MACE-MPA-0 (machine-learned potential) predicts that MgLa2O4 (magnesium lanthanum oxide) in No. 139 has a formation energy from the elements of -3.3 eV atom⁻¹. PET-OMat-S (machine-learned potential) predicts that Hf2TaNbC2N2 in R3m (1 + 1 superlattice) has a compression modulus of 264 GPa. DFT (PBEsol) predicts that intermetallic ZrTi in No. 187 (superlattice period 1 + 1) has a mean density of states in a window of roughly ±0.4 eV centred on E_F of 1.228 states/eV per atom, a direction-averaged Drude plasma frequency of 3.673 eV, a ħω_p,ab of 3.822 eV, a ħω_p,c of 3.354 eV, a direction-averaged ρλ of 14.23 10⁻¹⁶ Ω m² and a resistivity–mean free path product in the basal plane of 14.19 10⁻¹⁶ Ω m². rev-vdW-DF2 predicts that a sheet of tantalum disulphide (parallel-stacked bilayer, S on top of S) has a work function Φ of 5.3 eV. DFT (PBEsol) predicts that rock-salt NaCl in No. 225 has a static dielectric constant κ of 6. When it is measured, the static permittivity is 5.9 (halite, 100 Hz to 10 MHz). HSE06@PBE predicts that a sheet of PtS2 has an electron affinity of 4.3 eV. PBE+D3(BJ) predicts that a sheet of cadmium difluoride (two monolayers in the same orientation, fluorine above cadmium) has an interlayer binding energy of the bilayer of 0.436 J/m^2. optB88-vdW predicts that intermetallic Ba3SrBi2 in No. 71 has a theoretical band gap of 0.0 eV. HSEsol predicts that a sheet of ZrS2 (two layers, turned 180°, S over S) has an electron affinity of 5.3 eV. PET-OMat-S (machine-learned potential) gives intermetallic HfZrV4 in No. 51 (superlattice period 2 + 2) a formation energy from the elements of 0.0 eV atom⁻¹. PBE+D3(BJ) gives a sheet of PtSSe (two layers, turned 180°, Se over S) an interlayer binding energy of the bilayer of 0.273 J/m^2. DFT (PBEsol) gives MgZnHgTe3 (magnesium zinc mercury telluride) in No. 44 a m_h* (harmonic average over directions) of 0.167 m_0. WC predicts that HfZrMo2N4 (hafnium zirconium molybdenum nitride) in No. 187 (superlattice period 2 + 2) has a mean density of states in a window of roughly ±0.4 eV centred on E_F of 0.292 states/eV per atom. DFT-LDA gives LaYSc2O6 in P-3m1 (1 + 1 superlattice) a m_h* (harmonic average over directions) of 1.602 m_0. DFT (PBEsol) gives intermetallic CoNiTa4 in No. 123 (superlattice period 1 + 1) a net magnetization of 0.2 μB per atom. DFT (PBEsol) predicts that Y2TaNbO8 (yttrium tantalum niobium oxide) in No. 115 (superlattice period 1 + 1) has a volumetric mass density of 5.532 g/cc, an average nearest-neighbor distance of 2.007 Å, a lattice parameter along the a axis of 3.988 Å, a cell parameter along the c axis of 10.94 Å, an average nearest-neighbor distance around Nb (CN = 6) of 1.993 Å and an average nearest-neighbor distance around Ta (CN = 6) of 1.998 Å. MACE-MPA-0 (machine-learned potential) predicts that Ni2GeAl in No. 123 (remark: doubtful: it relaxed to a cell whose proportions differ from the given one's by over 8%) has a formation energy from the elements of -0.4 eV atom⁻¹. DFT (PBEsol) gives MnCrN2F2 in No. 35 (superlattice period 2 + 2) a volumetric mass density of 4.538 g/cc, an average nearest-neighbor distance of 1.857 Å, a lattice parameter along the a axis of 6.221 Å, a lattice constant b of 7.041 Å, a cell parameter along the c axis of 5.778 Å and an average nearest-neighbor distance around Cr (CN = 6) of 1.938 Å. SevenNet-0 (machine-learned potential) gives zinc-blende aluminium arsenide a compression modulus of 69 GPa. In the lab, it shows a bulk modulus of 77 GPa (zincblende). DFT-LDA gives a sheet of Si3H (parallel-stacked bilayer with H in the hollow position) an E_vac − E_VBM of 4.7 eV. DFT-LDA gives a sheet of lead monoselenide (bilayer, 180° twist, Pb on top of Pb) a theoretical min. direct gap of 0.788 eV. DFT-LDA gives MoTeSe in No. 160 (remark: doubtful: it includes the strain energy of another functional's geometry) a formation energy from the elements of -0.5 eV atom⁻¹. DFT-LDA predicts that a sheet of tin ditelluride (2L, θ = 0°, Te aligned over a deeper Te atom) (remark: doubtful) has a mean density of states in a window of roughly ±0.2 eV centred on E_F of 0.565 states/eV per atom. DFT-LDA gives K4Cl2IBr in No. 10 (superlattice period 3 + 3) a CBM effective mass of 0.37 m_0. PBE+D3(BJ) gives a sheet of WSSe (2L, θ = 180°, Se atop W) a lattice parameter along the a axis of 3.216 Å, an average nearest-neighbor distance of 2.454 Å, a z_max − z_min of the atomic positions of 9.510 Å and a centre-to-centre interlayer spacing of 6.246 Å. r2SCAN+rVV10 predicts that a sheet of MnBi2Te4 (manganese bismuth telluride) (bilayer, 180° twist, Te on top of Te) has a net magnetization of 0.7 μB per atom. DFT (PBE) gives HfTiC2 (hafnium titanium carbide) in No. 187 a mean density of states in a window of roughly ±0.4 eV centred on E_F of 0.147 states/eV per atom. GFN1-xTB (tight binding) predicts that SiC3 in No. 115 has a mean atomic volume of 8 A^3/atom. rev-vdW-DF2 predicts that a sheet of WTe2 (two layers, turned 180°, Te over W) has an electron affinity of 3.8 eV. PBE+D3(BJ) predicts that a sheet of WSeTe (remark: doubtful) has an electron affinity of 3.1 eV. PET-OMAD-S (machine-learned potential) gives Sc2AlGaN4 (scandium aluminum gallium nitride) in No. 156 (superlattice period 1 + 1) a C44 of 60.66 GPa. DFT (PBE) predicts that gadolinium scandium oxide in No. 164 (superlattice period 4 + 4) (remark: doubtful) has a m_h* (harmonic average over directions) of 2.055 m_0.